Calculations on N on O's site in amorphous In-Zn oxide (In:Zn = 1:1) (charge -1, as a nitride ion, with N bonded to In at 2.09 Å, In at 2.13 Å, In at 2.14 Å, In at 2.16 Å) with DFT-r2SCAN (remark: a learned potential made the glass) yield a maximum harmonic wavenumber ν̃_max of the defect atoms, host held fixed of 650 cm⁻¹ and a QTAIM charge of that N atom of -1.50 e.

Calculations on one impact of a neutral 5 eV H atom on bare Cu(111) surface (incident along the normal, aimed at a point 0.1 Å from the highest Cu atom, on a line that passes 0.10 Å from Cu at the top and 1.36 Å from Cu 2.1 Å below the top, slab at 0 K, at the moment of the greatest force on the projectile) with r2SCAN+rVV10 on r2SCAN geometries (remark: not checked against measurements; one trajectory, not a mean; leaves out the loss to the electrons, which may be larger) yield a potential energy V (zero for the slab at rest with the projectile far away) of 4.70 eV.

With rev-vdW-DF2, we obtain for SiH3SiH2 adsorbed on Mo(110) precovered with 2.7 N(CH3)2 per nm² (1.12 nm² cell) (remark: this method missed its lab check on clean surfaces; the layer rearranges into a higher form than its reference, and a lower one may exist; an adsorbate has partly split; an adsorbed state may be short-lived) a formation energy w.r.t. SiH₄(g) + H₂(g) of -2.94 eV and an adsorption energy difference from the bare surface (positive if weaker) of -0.70 eV.

With ωB97M-V/C-PCM//B3LYP-D4 with no outer waters, we obtain for [ZnCl(H₂O)₅]⁺(aq) + Cl⁻(aq) ⇌ [ZnCl₂(H₂O)₂](aq) + 3 H₂O (remark: the same calculation in ωB97M-V/SMD missed its lab check) a log stability constant (log₁₀ K) at 25 °C of 6.1.

With HSE06-D3(BJ)//r2SCAN+rVV10, we obtain for the ligand transfer F* + SiHCl(CH3)2 → Cl* + SiHF(CH3)2, which hands Cl to a top Hf atom (originally bonded to 5 F and 3 O) on fluorinated m-HfO₂(1̄11), F areal density 18.3 × 10¹⁴ cm⁻² (1.31 nm² cell) (remark: not checked against measurements; includes a rearrangement after desorption; the ligand ends on another atom; the starting site has a lower form; the surface is metastable, as it has a lower form) an E_des(product) of -0.44 eV.

Calculations on F atom transfer from adsorbed WF₆ to the Si-terminated (112) surface of tetragonal WSi₂, leaving WF₅* with rev-vdW-DF2 (remark: this method puts whole depositions too far uphill) yield a ΔE_rxn (species adsorbed separately) of -1.27 eV.

With HSE06//r2SCAN+rVV10, we obtain for α-quartz SiO2(0001) with 9.7 geminal silanols per nm², after adsorbing 2.8 HF per nm² (1.44 nm² cell) an E_VBM − E_vac of the slab of -8.63 eV and a vacuum-aligned CBM energy of the slab of -1.58 eV.

With transition-state theory on rev-vdW-DF2//r2SCAN+rVV10, we obtain for the reaction CF3COOH → C2OF3* + O* + H* (in which further bonds part too) on bare W(110) surface (1.13 nm² cell, gas at 10 Pa) (remark: this method missed its lab check on sticking probabilities) an Arrhenius E_a of the reaction from the adsorbed state at 250 °C of 0.44 eV, a log10 of the forward rate constant from the adsorbed state (s⁻¹) at 250 °C of 9.1 and a log10 of the probability of reaction per gas-surface collision at 250 °C of 0.0.

Calculations on the gas-phase dissociation TiCpF2⁺ → TiCpF⁺ + F with ωB97M-V//ωB97X-D3(BJ) (remark: not checked against measurements) yield a reaction energy for dissociation at 0 K of 4.69 eV.

Calculations on a single C adatom on bare TiC(100) with rev-vdW-DF2 (remark: the same calculation in r2SCAN+rVV10 missed its lab check on barriers) yield an E_a for hopping along the fast-diffusion direction of 1.219 eV.

With HSE06 ΔSCF on r2SCAN+rVV10 geometries, we obtain for a surface O atom (bonded to H, and to Si of the adsorbate; donating an H bond to O; 0.4 Å above the adsorbate-free surface's top heavy atom) beside reacted Si2H6 (split into SiH3 (on Si) and H4OSi (with OH from the slab, with no bond to the surface)) on Si(100)-(2×1):H,OH with one of each on every dimer and all OH along the same edge of the row (coverage 0.85 per nm²) (remark: its lab check passed, but had no case like this; other products may be lower) an O 1s binding energy (referenced to the vacuum level of the adsorbate-free surface, calibrated to one measured line) of 536.36 eV.

Calculations on the bimolecular gas-phase exchange MoO₂Br₂ + SiH₂Cl₂ → MoO₂BrCl + SiH₂BrCl with ωB97X-D3(BJ) yield a ΔS_rxn at 298 K and 1 bar of 13.0 J/(mol K) and a ΔZPE_rxn of -0.1 kJ/mol.